{"formula": "Si(CH3)(OH)(ads) → SiCH3(ads) + OH(ads) on Ru(0001)", "xc": "rev-vdW-DF2", "remark": "this method missed its lab check", "activation barrier from the adsorbed reactant [eV]": 0.68}
{"formula": "CH2OH(ads) → CH2(ads) + OH(ads) on Mo(321)", "xc": "r2SCAN+rVV10//rev-vdW-DF2", "remark": "the same calculation in rev-vdW-DF2 missed its lab check", "activation barrier from the adsorbed reactant [eV]": 0.30}
{"formula": "Ir(CH2CHCH2)_ads → Ir_ads + CH2CHCH2_ads on iridium (211)", "xc": "r2SCAN+rVV10//rev-vdW-DF2", "remark": "the same calculation in rev-vdW-DF2 missed its lab check", "activation barrier from the adsorbed reactant [eV]": 1.14}